DFT results

With r²SCAN-D4//ωB97X-D3(BJ), we obtain for the gas-phase dissociative electron attachment e⁻ + PH2(NHMe) → PH2⁻ + NHMe (remark: not checked against measurements) a thermochemical threshold Eth(0 K) of 1.63 eV. Calculations on the gas-phase electron-impact ion-pair formation H2NCH2CH2NH2 + e⁻ → CH2NH2⁺ + CH2NH2⁻ + e⁻ (parent molecule: ethylenediamine) with r²SCAN-D4//ωB97X-D3(BJ) (remark: not checked against measurements) yield a thermochemical threshold Eth(0 K) of 10.01 eV. With CCSD(T)//ωB97X-D3(BJ), we obtain for the GeBrI2⁺ + Br + 2e⁻ channel in electron ionization of gaseous GeBr2I2 (remark: not checked against measurements) a thermochemical threshold Eth(0 K) of 10.66 eV. Calculations on the F⁻ + HCHO⁺ ion-pair channel of gas-phase CH2FO under electron impact (parent molecule: fluoromethoxy radical) with B2GP-PLYP-D3(BJ)//ωB97X-D3(BJ) (remark: not checked against measurements) yield a thermochemical threshold Eth(0 K) of 9.25 eV. With r²SCAN-D4//ωB97X-D3(BJ), we obtain for the gas-phase dissociative electron attachment e⁻ + HfF(NMe2)3 → HfF(NMe2)2 + NMe2⁻ (remark: not checked against measurements) a thermochemical threshold Eth(0 K) of 3.43 eV. Calculations on the gas-phase dissociative ionization e⁻ + GaMe2(NCO) → GaMe2 + NCO⁺ + 2 e⁻ with ωB97M-V//ωB97X-D3(BJ) (remark: not checked against measurements) yield a thermochemical threshold Eth(0 K) of 16.33 eV. With r²SCAN-D4//ωB97X-D3(BJ), we obtain for the gas-phase dissociative electron attachment e⁻ + IrCp(CO)2 → Ir(CO)2⁻ + Cp (remark: not checked against measurements) a thermochemical threshold Eth(0 K) of 1.82 eV. With r²SCAN-D4//ωB97X-D3(BJ), we obtain for the gas-phase dissociative ionization e⁻ + Ti(tBu)Cl3 → Ti(tBu)Cl2 + Cl⁺ + 2 e⁻ (remark: not checked against measurements) a thermochemical threshold Eth(0 K) of 17.60 eV. With ωB97M-V//ωB97X-D3(BJ), we obtain for the Br⁻ + Mn(CO)4⁺ ion-pair channel of gas-phase MnBr(CO)4 under electron impact (remark: not checked against measurements; far from the other functionals; a ground state's spin is unsure) a thermochemical threshold Eth(0 K) of 6.68 eV. With B2GP-PLYP-D3(BJ)//ωB97X-D3(BJ), we obtain for F⁺ fragment ion production via e⁻ + RhOF2 → RhOF + F⁺ + 2e⁻ in the gas phase (remark: not checked against measurements) a thermochemical threshold Eth(0 K) of 20.87 eV. With ωB97M-V//ωB97X-D3(BJ), we obtain for Br⁺ fragment ion production via e⁻ + ZrBr2 → ZrBr + Br⁺ + 2e⁻ in the gas phase (remark: not checked against measurements; a ground state's spin is unsure) a thermochemical threshold Eth(0 K) of 16.32 eV. Calculations on the gas-phase dissociative ionization e⁻ + Ta(NtBu)(OH) → Ta(OH)⁺ + NtBu + 2 e⁻ with ωB97M-V//ωB97X-D3(BJ) (remark: not checked against measurements; spin-contaminated; a ground state's spin is unsure) yield a thermochemical threshold Eth(0 K) of 12.91 eV. Calculations on the gas-phase dissociative electron attachment e⁻ + IrCp(C2H4) → Ir(C2H4) + Cp⁻ with CCSD(T)//ωB97X-D3(BJ) (remark: not checked against measurements) yield a thermochemical threshold Eth(0 K) of 2.15 eV. With PBE0-D3(BJ)//ωB97X-D3(BJ), we obtain for the gas-phase dissociative electron attachment e⁻ + RuCpH(CO) → RuH(CO) + Cp⁻ (remark: not checked against measurements) a thermochemical threshold Eth(0 K) of 1.92 eV. With PBE0-D3(BJ)//ωB97X-D3(BJ), we obtain for the gas-phase dissociative electron attachment e⁻ + HfH3(SH) → HfH3⁻ + SH (remark: not checked against measurements; a ground state's spin is unsure) a thermochemical threshold Eth(0 K) of 3.77 eV. Calculations on the dissociation of an isolated BBr2I molecule into BBr2 and I⁻ upon capture of a free electron with ωB97M-V//ωB97X-D3(BJ) (remark: not checked against measurements) yield a thermochemical threshold Eth(0 K) of 0.46 eV. Calculations on the gas-phase dissociative electron attachment e⁻ + Ti(NMe2)(OH) → Ti(OH) + NMe2⁻ with r²SCAN-D4//ωB97X-D3(BJ) (remark: not checked against measurements; a ground state's spin is unsure) yield a thermochemical threshold Eth(0 K) of 3.13 eV. With ωB97M-V//ωB97X-D3(BJ), we obtain for the gas-phase dissociative ionization e⁻ + AlH3(OMe2) → AlH3⁺ + Me2O + 2 e⁻ (remark: not checked against measurements) a thermochemical threshold Eth(0 K) of 11.34 eV. With B2GP-PLYP-D3(BJ)//ωB97X-D3(BJ), we obtain for F⁺ fragment ion production via e⁻ + SbFCl2 → SbCl2 + F⁺ + 2e⁻ in the gas phase (remark: not checked against measurements) a thermochemical threshold Eth(0 K) of 21.96 eV. Calculations on the gas-phase ion-pair formation e⁻ + Ti(NH2)2(NMe2)2 → Ti(NH2)2(NMe2)⁺ + NMe2⁻ + e⁻ with ωB97M-V//ωB97X-D3(BJ) (remark: not checked against measurements) yield a thermochemical threshold Eth(0 K) of 8.79 eV. Calculations on Br⁺ fragment ion production via e⁻ + IrCl3Br → IrCl3 + Br⁺ + 2e⁻ in the gas phase with CCSD(T)//ωB97X-D3(BJ) (remark: not checked against measurements; includes a large, rough spin-orbit shift; a ground state's spin is unsure) yield a thermochemical threshold Eth(0 K) of 13.35 eV. Calculations on the gas-phase dissociative ionization e⁻ + CF3CHO → CF3 + HCO⁺ + 2 e⁻ (parent molecule: trifluoroacetaldehyde) with PBE0-D3(BJ)//ωB97X-D3(BJ) yield a thermochemical threshold Eth(0 K) of 11.78 eV. Calculations on the WCl4⁺ + F + 2e⁻ channel in electron ionization of gaseous WFCl4 with B2GP-PLYP-D3(BJ)//ωB97X-D3(BJ) (remark: not checked against measurements) yield a thermochemical threshold Eth(0 K) of 12.32 eV. With B2GP-PLYP-D3(BJ)//ωB97X-D3(BJ), we obtain for the gas-phase dissociative ionization e⁻ + MoO(OEt) → Mo(OEt) + O⁺ + 2 e⁻ (remark: not checked against measurements) a thermochemical threshold Eth(0 K) of 20.61 eV.